Calculated properties

crystal, symmetry, theory, remark, result
trigonal HfTaC, #156, r2SCAN meta-GGA, the magnetic order is undecided, magnetization M 0.1 μB/atom
cubic ThO₂(111) on top of rhombohedral Al₂O₃(0001), -, r2SCAN+rVV10, -, work of separation 1.59 J/m²; shortest interatomic distance across the interface 1.78 Å; dipole-induced potential shift at the interface -0.671 eV
rhombohedral Ti₇C₃, #166, r2SCAN meta-GGA, -, largest local moment 0.89 Bohr magnetons; μ_0M_s 0.00 T; unsigned degree of spin polarisation at E_F 0.00 %; energetic preference for ferromagnetism over the lowest-lying alternative ordering -26 meV per magnetic atom
β-(Al0.25Ga0.75)2O3/β-Al1.5In0.25Ga0.25O3 heterojunction on a (−201) β-(Al0.25Ga0.75)2O3 substrate, -, a dielectric-dependent hybrid + SOC, -, conduction-band edge of the second layer above that of the first layer 0.672 eV; theoretical bandgap of the first layer 5.55 eV; theoretical bandgap of the second layer 6.34 eV
PtSe2 on MoTe2, -, r2SCAN+rVV10 with HSE06 band edges, this method failed a lab check: barrier for holes, valence-band edge of the bottom layer above that of the top layer 0.644 eV
cubic Fe₄N(100) on top of orthorhombic CaTiO₃(010), -, r2SCAN+rVV10, -, shortest interatomic distance across the interface 1.86 Å; dipole-induced potential shift at the interface -0.162 eV
Zr–InAs(100) interface, -, r2SCAN with HSE06 band edges, this method failed a lab check: a barrier's change between two contacts on one III–V crystal; this method failed a lab check: a barrier's change between two nitrides or other such compounds on Si or Ge, n-type barrier height -0.428 eV; p-type barrier height 0.678 eV
interface between BeHf and a-Al₂O₃, -, r2SCAN meta-GGA, a learned potential made the glass; this method failed a lab check: effective work function on HfO₂, metal gate effective work function 3.58 eV
interface between IrOs and a-HfSiO₄, -, r2SCAN with HSE06 band edges, a learned potential made the glass; doubtful, p-type barrier height 3.73 eV
orthorhombic CaSnO₃(001)/cubic BaSnO₃(110) heterostructure, -, r2SCAN+rVV10 with HSE06 band edges, -, valence-band edge of the film above that of the substrate -0.0264 eV; conduction-band edge of the film above that of the substrate 1.60 eV
cubic BaF₂(111)/rhombohedral Ca₂PI(0001) heterostructure, -, r2SCAN+rVV10 with HSE06 band edges, -, valence-band edge of the film above that of the substrate -3.83 eV; conduction-band edge of the film above that of the substrate 2.68 eV
KBeAs, P63/mmc, r2SCAN meta-GGA, -, magnetization M 0.0 μB/atom
tetragonal Na₃Zn₂Al₃S₈, #81, DD-r2SCANH with spin-orbit coupling, -, E_g^dir − E_g (DD-r2SCANH) 0.08 eV
Hf–ZnTe(110) interface, -, r2SCAN with HSE06 band edges, this method failed a lab check: a barrier's change between two contacts on one III–V crystal; this method failed a lab check: a barrier's change between two nitrides or other such compounds on Si or Ge, n-type barrier height 0.718 eV; p-type barrier height 1.24 eV
ZrSSe on PtSTe, -, r2SCAN+rVV10 with HSE06 band edges, "unreliable, as it has next to no gap", conduction-band edge of the top layer above that of the bottom layer -0.969 eV
NaMgZnAlS4, I-4, DD-r2SCANH with spin-orbit coupling, -, theoretical band gap 5.1 eV